First-principles data

crystal; symmetry; method; remark; excess enthalpy over a mechanical mixture of C2/m K3ScF6 and C2/m K3ScH6 [meV per atom]
F2H4K3Sc; P-1; HSE06; doubtful: the cell and its end members may not have kept one structure; 0.919